| compound | space group | case | functional | result |
|---|---|---|---|---|
| KTlZrF8 | C2/c | - | DFT-HSE06 | net magnetization 0.0 μ_B/atom |
| Nb3Ag | P4/nmm, tetragonal | (001) surface plane | DFT-r2SCAN | work function 3.7 eV |